Simulation summary

FeW5Nb6 [Immm, no. 71]
functional: DFT (r2SCAN)
field gradient Vzz (Fe): 0.13 ×10²¹ V/m²
field gradient's asymmetry (Fe): 0.05

Hg3Tl10Cl16 [I4/m, no. 87]
functional: r2SCAN+rVV10 shifted to the HSE06 gap
refractive index at 589 nm (across c): 2.22
refractive index at 589 nm (along c): 2.24